First-principles data

With RPBE, we obtain for Ir-site S at the [1$\bar{1}$0] symmetric tilt Σ3 (112) grain boundary in CsCl-type IrAl (one solute atom per 0.88 nm²) (remark: not checked against measurements) a minimum segregation energy over all sites, relative to a substitutional site in bulk IrAl (negative if bound) of -1.20 eV. With r²SCAN, we obtain for Si substituting for Al at the metastable form of the coincidence interface of IrAl(110) with O-terminated α-quartz SiO2(0001) (substituting for Al 0.3 Å from the interface plane, towards the SiO2, one solute atom per 1.27 nm², matched at 10:6 surface cells, rotated by 0°, SiO2 strained by 1.4% and -0.6%) (remark: not checked against measurements; an idealized interface, with no sites tried inside the SiO2; the partner has distorted; the clean interface may be only metastable; the host has moments that may be an artifact) an impurity segregation energy with respect to a substitutional lattice site in bulk IrAl (negative if bound) of -1.27 eV. With RPBE, we obtain for Ir on the Al site at the coincidence interface between IrAl(110) and Ta-terminated TaN(0001) in the WC structure (one antisite atom per 1.14 nm², matched at 9:16 surface cells, rotated by 5.9°, TaN strained by -0.4% and -4.2%) (remark: not checked against measurements; an idealized interface, with no sites tried inside the TaN) a minimum segregation energy over all sites, relative to a substitutional site in bulk IrAl (negative if bound) of -2.25 eV.